* VNb3 [Fm-3m]: MACE-MPA-0 (machine-learned potential) formation energy 0.04 eV per atom
* Ni2Ga2Sn [P-3m1]: SCAN+rVV10 volume 14.8 Å³ per atom